Simulation summary

LDA gives Mg3CdTeS3 (R3m) (+0.5% uniaxial strain along [11-20]) a volume of 25 Å³ per atom.